We ran r2SCAN+rVV10 on vanadium monotelluride (#129) (T = 600 K) and found that its κ-weighted median phonon group velocity for transport along the most conductive direction is 1.5 km s⁻¹ and its median relaxation time of heat-carrying phonons along the highest-κ direction is 9.4 ps.